{"compound": "S-doped Ru (101̄4) GB (model 2, interstitial site 3)", "method": "PET-MAD (a learned potential)", "average segregation energy per defect [eV]": -1.81, "excess volume per unit area [Å]": 0.552}
{"compound": "a Σ13(510) grain boundary in Mo with C for its tight atom", "method": "r²SCAN (VASP, on a learned potential's structure, cutoff ev: 450, mesh ang: 32, semicore: True)", "average segregation energy per defect [eV]": -1.43, "grain boundary formation energy [J/m^2]": 1.06}
{"compound": "Mo Σ3(111) GB + V_Mo (tight site)", "method": "HSE06 (our DFT code, on a learned potential's structure, mesh ang: 23)", "average segregation energy per defect [eV]": -3.56, "grain boundary formation energy [J/m^2]": 2.27}
{"compound": "(101̄1) grain boundary in ruthenium doped interstitially with oxygen at position 2", "method": "r²SCAN (our DFT code, on a learned potential's structure, grain ang: 14, mesh ang: 32)", "average segregation energy per defect [eV]": -1.39, "grain boundary formation energy [J/m^2]": -1.07}
{"compound": "S-decorated Cu Σ9(114) grain boundary (GB variant 2, interstitial site 2)", "method": "PET-MAD (a learned potential, grain ang: 16, relaxed ang: 11)", "average segregation energy per defect [eV]": 0.17, "excess volume per unit area [Å]": 0.724}
{"compound": "O-doped Cu Σ17(530) grain boundary (interstitial site 1)", "method": "r2SCAN", "average segregation energy per defect [eV]": -1.20, "grain boundary formation energy [J/m^2]": 0.43, "excess volume per unit area [Å]": 0.442, "RA [fΩ m²]": 0.466}